DFT results

We ran HSE on a (111) slab of gadolinium copper oxide (space group No. 64) (top layer half a layer of O, then 2 Gd, from the bulk band edges) and found that its E_vac − E_VBM is 5.83 eV.

When a (100) slab of BaClNO₃ (space group No. 62) (top layer Ba, then O, from the bulk band edges) is calculated with HSE, the E_vac − E_VBM is 8.41 eV.